DFT results

According to HSE06 hybrid DFT, interstitial O in amorphous InGaZnO4 (at a site where it rests at charge 0 as a peroxide ion, with O bonded to In at 2.15 Å, Ga at 2.20 Å, In at 2.30 Å, and O bonded to Ga at 1.95 Å, Zn at 2.13 Å) (remark: a learned potential made the glass; not checked against measurements, and a related check on crystals missed; the RPA puts such levels lower in energy; one site in one model; includes a lasting rearrangement of the glass) has a (0/−2) level's depth below the conduction band minimum of 0.71 eV.